{"compound": "AuHfN", "space_group": "I4/mmm", "method": "r²SCAN", "spectral width of the hyperbolic regime [eV]": 0.10, "mean imaginary part of the interband dielectric function from 800 to 2500 nm": 12}
{"compound": "Na₃CmF₈", "space_group": "I4/mmm", "method": "r²SCAN", "spectral width of the hyperbolic regime [eV]": 0.31, "mean imaginary part of the interband dielectric function from 800 to 2500 nm": 1.8}